Simulation summary

formula & space group & system & method & remark & result \\
\hline
V2TaNbO8 & C2/m, #12 & - & GGA-PBEsol & - & density of states within about 0.4 eV of the Fermi level 0.525 states/eV per atom; spin polarisation near the Fermi level 78.99 %; largest spin moment on one atom 1.475 μB \\
InB5N4P2 & P3m1, #156 & - & LDA & - & density of states within about 0.4 eV of the Fermi level 0.260 states/eV per atom \\
Ti2SeTe3 & P-3m1 & - & PBE+D3(BJ) & - & density of states within about 0.4 eV of the Fermi level 0.633 states/eV per atom \\
Zr2WMoS8 & Pm & +2% biaxial strain in the (001) plane & LDA & - & density of states within about 0.4 eV of the Fermi level 0.585 states/eV per atom \\
hexagonal Mo5Si3 & - & uniaxially strained by -2% along [0001] & GGA-PBE & - & density of states within about 0.4 eV of the Fermi level 0.809 states/eV per atom; energy relative to the unstrained cell 6.631 meV/atom; uniaxial stress, positive in tension -6.967 GPa \\
monoclinic Ni4B3 & - & - & WC & - & density of states within about 0.4 eV of the Fermi level 0.445 states/eV per atom \\
W2TiSnS8 & P-6m2, #187 & - & GFN1-xTB (tight binding) & doubtful: it relaxed to a cell whose proportions differ from the given one's by over 8% & density of states within about 0.4 eV of the Fermi level 0.305 states/eV per atom \\
LaFe3Si2 & P6/mmm, #191 & +2.4% biaxial strain parallel to (0001) & rSCAN & - & density of states within about 0.4 eV of the Fermi level 0.722 states/eV per atom; largest spin moment on one atom 2.416 μB; mean in-plane stress, positive in tension 3.341 GPa \\
CdSn5Se6 & Cmm2, #35 & uniaxially strained by -0.5% along [010] & rVV10 & - & density of states within about 0.4 eV of the Fermi level 0.179 states/eV per atom; energy relative to the unstrained cell 0.118 meV/atom; uniaxial stress, positive in tension -0.231 GPa \\
HfTa3Si4 & Pmma, #51 & under 1.5 GPa & PW91 & - & density of states within about 0.4 eV of the Fermi level 0.390 states/eV per atom \\
In3B5As8 & Pm, #6 & - & LDA & - & density of states within about 0.4 eV of the Fermi level 0.256 states/eV per atom \\
WTi2SnS8 & C2/m, #12 & uniaxially strained by +2% along [001] & GGA-PBE & - & density of states within about 0.4 eV of the Fermi level 0.387 states/eV per atom; energy relative to the unstrained cell 1.465 meV/atom; uniaxial stress, positive in tension 1.236 GPa \\
IrCo & R-3m, #166 & -2.4% biaxial strain parallel to (11-20) & GGA-PBE & - & density of states within about 0.4 eV of the Fermi level 1.241 states/eV per atom; largest spin moment on one atom 1.385 μB \\
CoGe2 & Cmce & - & revTPSS & - & density of states within about 0.4 eV of the Fermi level 0.432 states/eV per atom \\
TaAl12 & Im-3 & - & GGA-PBE & - & density of states within about 0.4 eV of the Fermi level 0.465 states/eV per atom \\
NaW2O4 & Fd-3m, #227 & under 3 GPa & GGA-PBEsol & - & density of states within about 0.4 eV of the Fermi level 0.645 states/eV per atom \\